DFT results

Compound & System & Theory & Remark & Transition-state energy for polarization switching, relative to the initial polar state [meV per formula unit] \\
\hline
polar orthorhombic (Pca21) Hf0.5Zr0.5O2 with Ge on 6.25% of the cation sites & zero stress, single Hf15Zr15Ge2O64 SQS cell, homogeneous polarization switching with polar and spacer layers interchanged & HSE06 on r2SCAN+rVV10 geometries & not checked against measurements; may be too low, as this method's own top may lie elsewhere; another path to the same state is lower & 10.5 \\